Computed values

Bi2OS2 (No. 129) by r²SCAN's bands fitted to HSE06's (with spin-orbit coupling) → HSE06+SOC band gap of the bands used 0.58 eV
natisite-type lithium titanium silicate by r²SCAN's bands fitted to HSE06's (with spin-orbit coupling) → HSE06+SOC band gap of the bands used 5.23 eV
Ca6Sn2NF (Fm-3m) by r²SCAN's bands fitted to HSE06's (with spin-orbit coupling) → HSE06+SOC band gap of the bands used 0.51 eV
chalcopyrite silver aluminium sulfide (No. 122), temperature: 600, bands: hse06, carriers: holes, doping: 19 by r²SCAN's bands fitted to HSE06's (with spin-orbit coupling) → HSE06+SOC band gap of the bands used 3.13 eV
Cu2MgSnS4 (P-42m) by r²SCAN's bands fitted to HSE06's (with spin-orbit coupling) → HSE06+SOC band gap of the bands used 1.16 eV
ordered ZnGe0.5Si0.5As2 (No. 82) by r²SCAN's bands fitted to HSE06's (with spin-orbit coupling) → HSE06+SOC band gap of the bands used 1.33 eV
NaBeSb (No. 194), temperature: 900, bands: hse06, carriers: electrons, doping: 19 by r²SCAN's bands fitted to HSE06's (with spin-orbit coupling) → HSE06+SOC band gap of the bands used 1.29 eV
RbF·H2O (Pnma) by r²SCAN's bands fitted to HSE06's (with spin-orbit coupling) → HSE06+SOC band gap of the bands used 7.32 eV
Ga4SnSb2Te (No. 121) by r²SCAN's bands fitted to HSE06's (with spin-orbit coupling) → HSE06+SOC band gap of the bands used 0.61 eV
LaYO2(O2) (No. 8) by r²SCAN's bands fitted to HSE06's (with spin-orbit coupling) → HSE06+SOC band gap of the bands used 5.41 eV
ilmenite-type sodium bismuthate by r²SCAN's bands fitted to HSE06's (with spin-orbit coupling) → HSE06+SOC band gap of the bands used 2.80 eV
ZnInPS (No. 160) by r²SCAN's bands fitted to HSE06's (with spin-orbit coupling) → HSE06+SOC band gap of the bands used 1.72 eV
chalcopyrite BeSiAs2 by r²SCAN's bands fitted to HSE06's (with spin-orbit coupling) → HSE06+SOC band gap of the bands used 1.56 eV
CuAuS (No. 63) by r²SCAN's bands fitted to HSE06's (with spin-orbit coupling) → HSE06+SOC band gap of the bands used 1.68 eV
chalcopyrite copper gallium telluride by r²SCAN's bands fitted to HSE06's (with spin-orbit coupling) → HSE06+SOC band gap of the bands used 1.13 eV
MgCd3Se4 (P-43m) by r²SCAN's bands fitted to HSE06's (with spin-orbit coupling) → HSE06+SOC band gap of the bands used 1.90 eV
ordered Mg0.5Zn0.5Se0.5S0.5 (No. 156) by r²SCAN's bands fitted to HSE06's (with spin-orbit coupling) → HSE06+SOC band gap of the bands used 2.96 eV
MgBeSe2 (No. 122) by r²SCAN's bands fitted to HSE06's (with spin-orbit coupling) → HSE06+SOC band gap of the bands used 3.49 eV
Ba5OS4 (No. 166), temperature: 900, bands: hse06, carriers: electrons, doping: 19 by r²SCAN's bands fitted to HSE06's (with spin-orbit coupling) → HSE06+SOC band gap of the bands used 3.05 eV
ordered CuTe0.5Se1.5 (No. 9) by r²SCAN's bands fitted to HSE06's (with spin-orbit coupling) → HSE06+SOC band gap of the bands used 1.26 eV
BaSi2-type barium digermanide by r²SCAN's bands fitted to HSE06's (with spin-orbit coupling) → HSE06+SOC band gap of the bands used 0.93 eV
Li2ZnSiTe4 (I-42m) by r²SCAN's bands fitted to HSE06's (with spin-orbit coupling) → HSE06+SOC band gap of the bands used 1.56 eV
PS2 (No. 4) by r²SCAN's bands fitted to HSE06's (with spin-orbit coupling) → HSE06+SOC band gap of the bands used 2.36 eV
rhombohedral BiAlO3 by r²SCAN's bands fitted to HSE06's (with spin-orbit coupling) → HSE06+SOC band gap of the bands used 3.69 eV